Task: estimate the DFT (r2SCAN) result for Ni₃Ru₂Ir₄ (C2/m).
Answer: real part of the dielectric constant at a wavelength of 633 nm -28 and imaginary part of the dielectric constant at a wavelength of 633 nm 48

Task: estimate the DFT (r2SCAN) result for Ta₃FeB₇ (Cmcm).
Answer: real part of the dielectric constant at a wavelength of 633 nm -5.1 and imaginary part of the dielectric constant at a wavelength of 633 nm 27